DFT results

Zr2N2Te in P63/mmc
functional: hybrid DFT (HSE06)
mean atomic volume: 16 Å³ per atom

Ti2WAl in P4/mmm
functional: PET-OMAD-S (machine-learned potential)
mean atomic volume: 16 Å³ per atom